Crystal & Symmetry & Case & Functional & Hole effective mass (harmonic mean over directions) [m0] & E(ε) − E(0) [meV/atom] & Uniaxial stress (tension positive) [GPa] \\
\hline
Sn3GeO8 & C2/m & -0.8% uniaxial strain along [010] & PBEsol & 1.426 & 0.780 & -2.606 \\